Computed values

DFT-PBE run on Zr2CN (R-3m, rhombohedral), (11-20) slab, 9.9 Å thick layer finished: γ_surf = 2.98 J/m2
DFT-PBE run on RuIrNiSi6 (Imm2, orthorhombic), (100) slab, 3.9 Å thick layer finished: DOS within ~0.2 eV of E_F = 0.427 states/eV per atom
PBE+rVV10L run on CoNiSi4 (P4/mmm), (101) surface, 12.3 Å film (remark: doubtful: it includes the strain energy of another functional's geometry) finished: γ_surf = 1.60 J/m2
DFT-PBEsol run on Ti2NbN3 (Immm), (001) surface, 9.1 Å film finished: DOS within ~0.2 eV of E_F = 0.430 states/eV per atom
DFT-PBEsol run on InAlO3 (R3m, rhombohedral), (11-20) slab, 6.5 Å thick layer finished: ionisation energy = 6.56 eV
DFT-PBE run on cubic SrSnO3, neutral interstitial Li atom, 40-atom host supercell, chemical potentials taken from the elemental phases finished: formation enthalpy = 0.43 eV
DFT-PBE run on Li21AlGa13 (R3) finished: DOS within ~0.4 eV of E_F = 0.182 states/eV per atom
PET-OMAD-S (machine-learned potential) run on A7 Sb, (10-11) slab, 10.8 Å thick layer finished: γ_surf = 0.33 J/m2
DFT-PBE run on Si2GeSn (Pmma, orthorhombic) finished: DOS within ~0.2 eV of E_F = 0.095 states/eV per atom
DFT-PBEsol run on MgZr2O5 (Cmcm, orthorhombic) finished: cell parameter a = 3.955 Å, b-axis length = 10.33 Å, c-axis lattice parameter = 10.42 Å, crystallographic density D_x = 4.474 g/cc, mean NN distance = 2.017 Å, separation of the closest pair of atoms = 1.968 Å
DFT-PBEsol run on ScGaAl2O6 (Pm, monoclinic) finished: computed energy band gap = 3.41 eV
AM05 run on Ge2Si (P-1, triclinic), substitutional Sb impurity at the Ge site (site 3 of 4), substitution level 1/16 finished: computed electronic gap between occupied and empty levels = 0.000 eV